Computed values

Within transition-state theory on r2SCAN+rVV10, the reaction WCl5 → WCl4* + Cl* on a-HfO2 slab with 6.7 surface OH per nm² (1.19 nm² cell, gas at 10 Pa) (remark: this method missed its lab check on sticking probabilities; a higher saddle may lie on the way; includes a rearrangement of the surface; one patch of a glass that a learned potential made; other bonds change too; the product can fall back, so it assumes a further step that takes 1 s) is found to have a log10 of the net rate per site in s⁻¹, ignoring competing reactions (150 °C) of 4.1, a log10 of the net rate per site in s⁻¹, ignoring competing reactions (250 °C) of 3.9, a log10 of the net rate per site in s⁻¹, ignoring competing reactions (350 °C) of 3.5 and a log10 of the net rate per site in s⁻¹, ignoring competing reactions (450 °C) of 3.1.
The reaction Hf(NMe2)4 → Hf(NMe2)3* + NMe2* (Hf(NMe2)4 = tetrakis(dimethylamido)hafnium) at a full inhibitor layer of methanethiol (bound by MeSH → CH3S* + ½ H2; 6.3 per nm²) on bare Ru(0001) (1.57 nm² cell, gas at 10 Pa) was studied in transition-state theory on optB88-vdW//r2SCAN+rVV10 (remark: not checked against measurements; an unconfirmed saddle; the inhibitors move aside, over an unknown barrier; the product can fall back, so it assumes a further step that takes 1 s; with estimated vibrations), where its log10 of the net rate per site in s⁻¹, ignoring competing reactions (150 °C) equals -32.4, its log10 of the net rate per site in s⁻¹, ignoring competing reactions (250 °C) equals -30.0 and its log10 of the net rate per site in s⁻¹, ignoring competing reactions (350 °C) equals -28.4.
The reaction MoCl5 → MoCl4* + Cl* on bare Mo(110) (1.12 nm² cell, gas at 10 Pa) was studied in transition-state theory on optB88-vdW//r2SCAN+rVV10 (remark: r2SCAN+rVV10 missed its lab check on sticking probabilities; a lower, reacted state exists; an upper limit; its electronic state is in doubt; no saddle was found), where its log10 of the net rate per site in s⁻¹, ignoring competing reactions (150 °C) equals 4.2, its log10 of the net rate per site in s⁻¹, ignoring competing reactions (250 °C) equals 4.1, its log10 of the net rate per site in s⁻¹, ignoring competing reactions (350 °C) equals 4.1 and its log10 of the net rate per site in s⁻¹, ignoring competing reactions (450 °C) equals 4.1.
The reaction Ru(PhEt)(Et-chd) → C16H21Ru* + H* (by C-H scission; Ru(PhEt)(Et-chd) = (1-ethyl-1,4-cyclohexadiene)(ethylbenzene)ruthenium) on Cu2O(100) with bridging OH at an areal density of 5.6/nm², standing in for copper's native oxide (1.43 nm² cell, gas at 10 Pa) was studied in transition-state theory on HSE06-D3(BJ)//r2SCAN+rVV10 (remark: r2SCAN+rVV10 missed its lab check on sticking probabilities; a by-product's leaving isn't counted; a lower path may exist; crowded by its periodic images; the product can fall back, so it assumes a further step that takes 1 s; with estimated vibrations), where its log10 of the net rate per site in s⁻¹, ignoring competing reactions (150 °C) equals -19.3, its log10 of the net rate per site in s⁻¹, ignoring competing reactions (250 °C) equals -18.3, its log10 of the net rate per site in s⁻¹, ignoring competing reactions (350 °C) equals -17.9 and its log10 of the net rate per site in s⁻¹, ignoring competing reactions (450 °C) equals -17.6.
Within transition-state theory on rev-vdW-DF2//r2SCAN+rVV10, the reaction MoF6 → MoF6* (between the inhibitors) at a full inhibitor layer of ethanol (bound by EtOH → C2H5O* + ½ H2; 6.7 per nm²) on TiN(100) (clean surface) (1.78 nm² cell, gas at 10 Pa) (remark: not checked against measurements; each molecule is taken to wait as the bound ion; from a constrained structure, not a true saddle; its electronic state is in doubt; the adsorbed precursor is ionized, so this holds only at about one per cell; the product can fall back, so it assumes a further step that takes 1 s; the top may be a constrained point on the way into the layer; with estimated vibrations) is found to have a log10 of the net rate per site in s⁻¹, ignoring competing reactions (250 °C) of -1.2, a log10 of the net rate per site in s⁻¹, ignoring competing reactions (400 °C) of -3.8 and a log10 of the net rate per site in s⁻¹, ignoring competing reactions (550 °C) of -5.6.
Within transition-state theory on optB88-vdW//r2SCAN+rVV10, the reaction MoF6 → MoF5* + F* at a full inhibitor layer of acetic acid (bound by AcOH + OH* → C2H3O2* + H2O; 3.4 per nm²) on amorphous SiO2 with 4.1 OH per nm² (1.45 nm² cell, gas at 10 Pa) (remark: not checked against measurements; an unconfirmed saddle; one patch of a glass that a learned potential made; the product can fall back, so it assumes a further step that takes 1 s; the slab has a lower form; with estimated vibrations) is found to have a log10 of the net rate per site in s⁻¹, ignoring competing reactions (250 °C) of -13.4, a log10 of the net rate per site in s⁻¹, ignoring competing reactions (400 °C) of -13.6 and a log10 of the net rate per site in s⁻¹, ignoring competing reactions (550 °C) of -13.8.
Within transition-state theory on ωB97M-V//r2SCAN+rVV10, the reaction [C2H3O2]* + AlMe2(OiPr) → Me* + [C2H3O2]AlMe(OiPr)* (AlMe2(OiPr) = isopropoxodimethylaluminium) at a full inhibitor layer of acetic acid (bound by AcOH + OH* → C2H3O2* + H2O; 5.4 per nm²), less one molecule per cell, on a-Al2O3 slab with 7.2 surface OH per nm² (1.11 nm² cell, gas at 10 Pa) (remark: not checked against measurements; an unconfirmed saddle; one patch of a glass that a learned potential made; the product can fall back, so it assumes a further step that takes 1 s; the reference layer relaxed to a lower form; the slab has a lower form; with estimated vibrations) is found to have a log10 of the net rate per site in s⁻¹, ignoring competing reactions (150 °C) of -15.3, a log10 of the net rate per site in s⁻¹, ignoring competing reactions (250 °C) of -13.4 and a log10 of the net rate per site in s⁻¹, ignoring competing reactions (350 °C) of -14.0.
The reaction Hf(NMe2)4 → C8H23HfN4* + H* (by C-H scission; Hf(NMe2)4 = tetrakis(dimethylamido)hafnium) at a full inhibitor layer of iodoethane (bound by EtI → C2H4* + I* + ½ H2; 2.7 per nm²), less one molecule per cell, on clean W(110) (1.48 nm² cell, gas at 10 Pa) was studied in transition-state theory on rev-vdW-DF2//r2SCAN+rVV10 (remark: not checked against measurements; assumes that the H is carried off; the inhibitors move aside, over an unknown barrier; the reference layer relaxed to a lower form; with estimated vibrations), where its log10 of the net rate per site in s⁻¹, ignoring competing reactions (150 °C) equals -5.5, its log10 of the net rate per site in s⁻¹, ignoring competing reactions (250 °C) equals -5.7 and its log10 of the net rate per site in s⁻¹, ignoring competing reactions (350 °C) equals -5.9.
The reaction O-[C5H13O2Si]* + Ru(EtCp)2 → O-Ru(EtCp)* + [C5H13O2Si]EtCp (Ru(EtCp)2 = bis(ethylcyclopentadienyl)ruthenium) at a full inhibitor layer of trimethoxy(propyl)silane (bound by Si(nPr)(OMe)3 + H* → SiC5H13O2* + CH4O; 2.0 per nm²), less one molecule per cell, on amorphous WO3 with 4.1 OH per nm² (a model of tungsten's native oxide) (1.46 nm² cell, gas at 10 Pa) was studied in transition-state theory on r2SCAN+rVV10 (remark: not checked against measurements; from a constrained structure, not a true saddle; one patch of a glass that a learned potential made; the final products' energy is unknown; with estimated vibrations), where its log10 of the net rate per site in s⁻¹, ignoring competing reactions (150 °C) equals -53.2, its log10 of the net rate per site in s⁻¹, ignoring competing reactions (250 °C) equals -43.3 and its log10 of the net rate per site in s⁻¹, ignoring competing reactions (350 °C) equals -36.5.
Within transition-state theory on r2SCAN+rVV10, the reaction Si-H* + PH3 → Si-PH2* + H2 on Si(110) at 1 ML H coverage (one H on every top-layer Si) (1.25 nm² cell, gas at 10 Pa) (remark: this method missed its lab check on sticking probabilities; with estimated vibrations) is found to have a log10 of the net rate per site in s⁻¹, ignoring competing reactions (150 °C) of -21.7, a log10 of the net rate per site in s⁻¹, ignoring competing reactions (250 °C) of -17.2, a log10 of the net rate per site in s⁻¹, ignoring competing reactions (350 °C) of -14.1 and a log10 of the net rate per site in s⁻¹, ignoring competing reactions (450 °C) of -11.9.
The reaction Ru(EtCp)* + H2 → RuH(EtCp)* + H* (with that H on an atom that held the fragment) on hydroxylated monoclinic ZrO2(-111), with 4.5 bridging OH per nm², carrying the product of O-H* + Ru(EtCp)2 → O-Ru(EtCp)* + EtCpH (1.33 nm² cell, gas at 10 Pa) was studied in transition-state theory on ωB97M-V//r2SCAN+rVV10 (remark: not checked against measurements; the precursor's own reaction is doubtful; the product can fall back, so it assumes a further step that takes 1 s), where its log10 of the net rate per site in s⁻¹, ignoring competing reactions (150 °C) equals -12.5, its log10 of the net rate per site in s⁻¹, ignoring competing reactions (250 °C) equals -12.1, its log10 of the net rate per site in s⁻¹, ignoring competing reactions (350 °C) equals -11.8 and its log10 of the net rate per site in s⁻¹, ignoring competing reactions (450 °C) equals -11.7.
Within transition-state theory on optB88-vdW//r2SCAN+rVV10, the reaction [C2H3O2]* + HfI4 → I* + [C2H3O2]HfI3* at a full inhibitor layer of acetic acid (bound by AcOH → C2H3O2* + ½ H2; 6.7 per nm²) on clean Cu(111) (1.48 nm² cell, gas at 10 Pa) (remark: not checked against measurements; a product has no bond to the surface, and might desorb; the product can fall back, so it assumes a further step that takes 1 s; the top may be a constrained point on the way into the layer; with estimated vibrations) is found to have a log10 of the net rate per site in s⁻¹, ignoring competing reactions (150 °C) of 1.2, a log10 of the net rate per site in s⁻¹, ignoring competing reactions (250 °C) of 0.9 and a log10 of the net rate per site in s⁻¹, ignoring competing reactions (350 °C) of -0.4.
Within transition-state theory on r2SCAN+rVV10, the reaction [C5H9O2]* + Mo(CO)6 → [C5H9O2]Mo(CO)5* + CO at a full inhibitor layer of pivalic acid (bound by tBuCOOH + NH2* → C5H9O2* + NH3; 3.4 per nm²) on a-Si3N4 with 4.3 NH2/nm² and 4.3 NH/nm² (1.16 nm² cell, gas at 10 Pa) (remark: not checked against measurements; from a constrained structure, not a true saddle; its edge-sharing tetrahedra may be unusually reactive; one patch of a glass that a learned potential made; the slab has a lower form; with estimated vibrations) is found to have a log10 of the net rate per site in s⁻¹, ignoring competing reactions (150 °C) of -17.2, a log10 of the net rate per site in s⁻¹, ignoring competing reactions (250 °C) of -13.9 and a log10 of the net rate per site in s⁻¹, ignoring competing reactions (350 °C) of -11.7.
The reaction O-H* + MoOCl4 → O-MoCl4(OH)* on 4H-SiC(0001) slab with every top-layer silicon atom terminated by one OH group (0.98 nm² cell, gas at 10 Pa) was studied in transition-state theory on HSE06-D3(BJ)//r2SCAN+rVV10 (remark: r2SCAN+rVV10 missed its lab check on sticking probabilities; a lower path may exist; an electron probably moves on adsorption; its electronic state is in doubt; on the hexagonally stacked one of this polytype's two terraces; the product can fall back, so it assumes a further step that takes 1 s; with estimated vibrations), where its log10 of the net rate per site in s⁻¹, ignoring competing reactions (150 °C) equals -22.6, its log10 of the net rate per site in s⁻¹, ignoring competing reactions (250 °C) equals -21.1, its log10 of the net rate per site in s⁻¹, ignoring competing reactions (350 °C) equals -20.1 and its log10 of the net rate per site in s⁻¹, ignoring competing reactions (450 °C) equals -19.3.
The reaction Cl* + GeH4 → H* + GeH3Cl on (2×1)-reconstructed Si0.5Ge0.5(100) with each dimer atom capped by one Cl (1.22 nm² cell, gas at 10 Pa) was studied in transition-state theory on r2SCAN+rVV10 (remark: this method missed its lab check on sticking probabilities; one random arrangement of the alloy), where its log10 of the net rate per site in s⁻¹, ignoring competing reactions (150 °C) equals -13.7, its log10 of the net rate per site in s⁻¹, ignoring competing reactions (250 °C) equals -10.7, its log10 of the net rate per site in s⁻¹, ignoring competing reactions (350 °C) equals -8.7 and its log10 of the net rate per site in s⁻¹, ignoring competing reactions (450 °C) equals -7.2.
The reaction [C5H7O2]* + Hf(NMe2)4 → NMe2* + [C5H7O2]Hf(NMe2)3* (Hf(NMe2)4 = tetrakis(dimethylamido)hafnium) at a full inhibitor layer of acetylacetone (enol) (bound by Hacac + OH* → C5H7O2* + H2O; 2.8 per nm²) on wurtzite-structure (B4) CoO(0001) with 5.7 bridging OH per nm², standing in for the native oxide of cobalt (1.40 nm² cell, gas at 10 Pa) was studied in transition-state theory on HSE06-D3(BJ)//r2SCAN+rVV10 (remark: not checked against measurements; a higher saddle may lie on the way; a surface atom is drawn up, over an unknown barrier; an unconfirmed saddle; other bonds change too; with estimated vibrations), where its log10 of the net rate per site in s⁻¹, ignoring competing reactions (150 °C) equals -38.9, its log10 of the net rate per site in s⁻¹, ignoring competing reactions (250 °C) equals -32.5 and its log10 of the net rate per site in s⁻¹, ignoring competing reactions (350 °C) equals -28.1.